At the r2SCAN+rVV10 level, a free-standing (10-10) film of 12 cation layers cut from α (corundum, R-3c) Al2O3 (indexed on a 4.8 × 4.8 × 13.0 Å cell, with 2 × (O added as a peroxide) on each face per 62 Å² cell) (remark: not checked against measurements) shows a surface stress σs parallel to the 4.75 Å side of the cell (+ tensile, − compressive) of 1.36 N/m, a τ⊥ (surface stress normal to the 4.75 Å cell edge, tension positive) of 2.13 N/m and a shear surface stress abs(f12) (axis 1 along the 4.75 Å lattice vector) of 0.00 N/m.